[BEEF-vdW] Sr2Pd3ZnSi4 (C222), Cu substituting for Pd (4-fold site), 1 in 9 (remark: doubtful: it includes the strain energy of another functional's geometry): energy of substitution = 0.94 eV
[HSE06] LuMn4Al8 (C2/m), Sn substituting for Al (14-fold site), 1 in 16 (remark: doubtful: the cell isn't fully relaxed): energy of substitution = 0.64 eV
[BEEF-vdW] MgScSe2 (R3m), S substituting for Se (site 1 of 2), 1 in 14 (remark: doubtful: it includes the strain energy of another functional's geometry): energy of substitution = -0.47 eV
[PET-OMAD-S (machine-learned potential)] enargite Cu3AsS4, substitutional Br on the S site (site 2 of 3), on 1 of 16 sublattice sites: energy of substitution = 0.08 eV
[TM] TiW2NbO8 (Pmm2, no. 25), substitutional Ta on the W site (site 2 of 2), on 1 of 4 sublattice sites (remark: doubtful: it includes the strain energy of another functional's geometry): energy of substitution = -3.07 eV
[BLYP] ZrNi3Ge2 (P63/mmc, no. 194), substitutional Ti on the Zr site, on 1 of 6 sublattice sites (remark: doubtful: it includes the strain energy of another functional's geometry): energy of substitution = 0.83 eV
[vdW-DF-cx] rock-salt strontium oxide (Fm-3m, no. 225), substitutional W on the Sr site, on 1 of 16 sublattice sites (remark: doubtful: it includes the strain energy of another functional's geometry): energy of substitution = 7.17 eV
[PET-MAD-S 1.6 (machine-learned potential)] CaRh2P2 (I4/mmm, no. 139), substitutional Pt on the Rh site, on 1 of 10 sublattice sites: energy of substitution = 0.56 eV
[MACE-MPA-0 (machine-learned potential)] Zr3InN (Cmcm), P substituting for N, 1 in 6: energy of substitution = 1.44 eV
[HSE06] BeLa3AlS7 (P63), Bi substituting for S (site 1 of 3), 1 in 28 (remark: doubtful: it includes the strain energy of another functional's geometry): energy of substitution = 4.59 eV
[HSE06] ZrTi5C6 (P4/mmm, no. 123), substitutional B on the C site (site 3 of 4), on 1 of 24 sublattice sites: energy of substitution = 1.67 eV
[PBEsol] Na6CdGe2 (C2/m, no. 12), substitutional Sb on the Cd site, on 1 of 4 sublattice sites: energy of substitution = 0.06 eV
[PET-OMat-S (machine-learned potential)] HfTi4Mo3Si8 (Pmm2, no. 25), substitutional In on the Si site (site 2 of 4), on 1 of 16 sublattice sites: energy of substitution = 1.18 eV
[SevenNet-0 (machine-learned potential)] MgRh4Zn2Ge (P4/mmm, no. 123), substitutional Ni on the Zn site (site 2 of 2), on 1 of 8 sublattice sites: energy of substitution = 1.27 eV
[PET-OMat-S (machine-learned potential)] Ag4HgGe2S7 (Cc, no. 9), substitutional Mn on the Ag site (site 2 of 4), on 1 of 8 sublattice sites: energy of substitution = -0.52 eV
[SCAN+rVV10] tungsten dioxide (Fm-3m, no. 225), substitutional Sc on the W site, on 1 of 8 sublattice sites: energy of substitution = -7.60 eV
[r2SCAN+SOC] GaAl3As2Sb2 (P-4m2), Si substituting for Ga, 1 in 4: energy of substitution = 1.72 eV
[PET-MAD-S 1.6 (machine-learned potential)] γ′-TaCo3, substitutional Na on the Ta site, on 1 of 8 sublattice sites: energy of substitution = 4.91 eV
[r2SCAN] MgZn5S4Se2 (Cm, no. 8), substitutional In on the Zn site (site 4 of 5), on 1 of 10 sublattice sites: energy of substitution = 1.85 eV
[r2SCAN+SOC] Y5Ir2Ga (Fmmm, no. 69), substitutional Zn on the Ga site, on 1 of 4 sublattice sites (remark: doubtful: it includes the strain energy of another functional's geometry): energy of substitution = 0.66 eV
[r2SCAN] Cd3Zn3S2Se4 (Cm, no. 8), substitutional Hg on the Zn site (site 2 of 3), on 1 of 9 sublattice sites: energy of substitution = 1.29 eV
[HSE06] h-tungsten trioxide (P63/mcm, no. 193), substitutional Cl on the O site (next to 1 W), on 1 of 18 sublattice sites (remark: doubtful: it includes the strain energy of another functional's geometry): energy of substitution = 2.17 eV
[PBEsol] CdI2-type hafnium disulfide, substitutional Mg on the Hf site, on 1 of 9 sublattice sites (remark: doubtful: it includes the strain energy of another functional's geometry): energy of substitution = 4.22 eV
[r2SCAN+SOC] Ti2Ag (I4/mmm, no. 139), substitutional Re on the Ti site, on 1 of 18 sublattice sites (remark: doubtful: it includes the strain energy of another functional's geometry): energy of substitution = 0.77 eV